Computed values

polar orthorhombic (Pca21) Hf0.5Zr0.5O2 with Ba on 6.25% of the cation sites and compensating vacancies on 3.12% of the O sites, clamped to the polar phase's (001) plane at -2% biaxial strain, in its own lowest orientation, one quasi-random Hf15Zr15Ba2O62 cell
functional: HSE06 on r2SCAN+rVV10 geometries
remark: not checked against measurements
calculated energy band gap (counting any defect levels): 5.38 eV

N on O's site with added H near the interface of amorphous SiO2 on amorphous InGaZnO4, 1.3 Å into the amorphous SiO2 from interface 1
functional: r²SCAN
remark: one site in one model; not checked against measurements
binding energy of H relative to a free H atom (positive if bound), charge state 0 before and after binding: 4.89 eV
energy required to remove the H atom to a free atom, with the Fermi level at the VBM of amorphous InGaZnO4: 4.89 eV
binding energy of H relative to a free H atom (positive if bound), Fermi level at midgap of amorphous InGaZnO4: 4.89 eV
E_bind of H (isolated-atom reference, positive = stable against loss of the atom), EF at the amorphous InGaZnO4 CBM: 4.48 eV

alpha-quartz SiO2 (P3221), Hf_Si-C_Si associate, charge +1, spin 1/2, about C1 symmetry, nucleus: O with 2 Si at 1.60 to 1.62 Å, 2.52 Å from the atom with the most spin
functional: HSE
¹⁷O principal hyperfine coupling constant (smallest in magnitude): 9.13 MHz
¹⁷O HFC principal value Aii (second largest in magnitude): 9.17 MHz
¹⁷O principal hyperfine coupling constant (largest in magnitude): -25.6 MHz
core correction A1c to the ¹⁷O Fermi-contact hyperfine coupling: 9.44 MHz

H-Si(100) surface (2×1, 1 H on each dimer atom), etch step (*Si)2(*SiH)SiH → the surface without it + SiH2(g) (SiH2 leaving, with its neighbour's H), 1.18 nm² cell
functional: r2SCAN+rVV10
remark: this method missed its lab check on desorption; for the first to leave a perfect terrace
reaction energy ΔE with the products at infinite separation: 6.85 eV

CaF2 (Fm-3m), vacancy of F, net spin 1 μB at charge 0 and 0 μB at charge -1
functional: HSE
configuration coordinate displacement ΔQ for the 0/-1 transition: 2.12 amu^½ Å
maximum displacement of any atom between the q = 0 and q = -1 geometries: 0.13 Å

amorphous In-Ga-Zn oxide (In:Ga:Zn = 2:3:1), Zn atom (bonded to 5 O; 3.09 Å from the defect) at an O vacancy holding one H (charge -1; as H on metal; the missing O was bonded to 1 In, 2 Ga and 1 Zn; nearest metals Zn at 1.6 Å, Ga at 2.0 Å, Ga at 2.1 Å, In at 2.5 Å and Ga at 2.9 Å)
functional: r²SCAN
remark: not checked against measurements; a learned potential made the glass; it may ionize in a larger cell; metals trap two of the electrons, and in HSE06 such forms are almost never as stable as charge +1; without the cell's charged background, about 0.2 eV higher per unit of positive charge; with the core hole its sign may differ
Zn 1s BE shift (initial state only) vs. mean Zn BE of the defect-free film: 0.40 eV
Zn 1s BE shift (initial state only, same atom, defective minus pristine): -0.19 eV

amorphous ZrF4, ligand transfer F* + Si(CH3)4 → CH3* + SiF(CH3)3, which hands CH3 to a top Zr atom (originally bonded to 6 F), 1.39 nm² cell
functional: ωB97M-V//r2SCAN+rVV10
remark: r2SCAN+rVV10 missed its lab check on barriers; one site of one small amorphous model
activation barrier relative to the adsorbed state: 1.57 eV
transition state energy with respect to the separated reactants: 1.08 eV
Ea,rev (from the adsorbed products): 1.28 eV
overall energy barrier, desorption included (largest energy rise from any state to any later state): 1.57 eV

RhCl adsorbed on Si-terminated RhSi(011) (MnP type, axes b < a < c) carrying 7.6 preadsorbed Cl per nm², 1.58 nm² cell
functional: optB88-vdW//rev-vdW-DF2
remark: the same calculation in rev-vdW-DF2 missed its lab check on clean surfaces; the surface itself rearranges; the layer rearranges into a higher form than its reference, and a lower one may exist; an adsorbed state may be short-lived
ΔE_ads relative to the clean surface (positive = weaker adsorption): 0.95 eV

RhAl (Pm-3m), free-standing 0.43 nm thick (111) film, 5 atomic layers, both faces Al-terminated, 300 K, current along [1-21]
functional: RPBE on rescaled r2SCAN geometries
remark: not checked against measurements
ballistic Landauer conductance per unit width at μ − EF = -0.2 eV: 6.08 G₀/nm
ballistic Landauer conductance per unit width at μ − EF = -0.1 eV: 4.26 G₀/nm
ballistic Landauer conductance per unit width at μ − EF = +0.1 eV: 3.76 G₀/nm
ballistic Landauer conductance per unit width at μ − EF = +0.2 eV: 3.28 G₀/nm

a-In-Zn-O (cation ratio In:Zn = 2:1), O atom (bonded to 2 In and 2 Zn; 3.74 Å from the defect) at interstitial H (charge +1; as a hydroxyl; nearest metals In at 2.5 Å, In at 2.6 Å, Zn at 2.7 Å, In at 2.8 Å and Zn at 2.9 Å)
functional: r²SCAN
remark: such values missed their lab check; a learned potential made the glass
NQCC C_Q for ¹⁷O: 2.00 MHz
asymmetry ηQ of the quadrupole coupling tensor: 0.44

a-Ga-Zn-O (cation ratio Ga:Zn = 2:1), Ga atom (bonded to 5 O; 3.79 Å from the defect) at an O vacancy (charge 0; the missing O was bonded to 2 Ga and 1 Zn; nearest metals Ga at 1.5 Å, Ga at 1.6 Å, Zn at 1.6 Å, Zn at 3.7 Å and Ga at 3.8 Å)
functional: r²SCAN
remark: such values missed their lab check; a learned potential made the glass
NQCC C_Q for Ga-71: 13.8 MHz
asymmetry ηQ of the quadrupole coupling tensor: 0.47

rutile TiO2, clean (110) surface, ordered monolayer of the sulfonic acid C10H5F17O3S (R-SO3H → RSO3* + H*, R = 1H,1H,2H,2H-perfluorodecyl, H* on a surface anion), 2.09 molecules per nm², 2 per cell
functional: rev-vdW-DF2
remark: this kind of calculation missed its lab check; sensitive to the slab's thickness
molecular layer thickness, taken as the vertical distance from the uncoated surface's top atom to the layer's top atom, H not counted: 9.2 Å